Calculated properties

formula & symmetry & theory & remark & energy relative to the composition-weighted average of NbZrO4 and NbTiO4 in their P4/mmm forms [meV per atom] \\
\hline
ordered NbZr0.5Ti0.5O4 & #139 & PBEsol & doubtful: the cell and its end members may not have kept one structure & 3.729 \\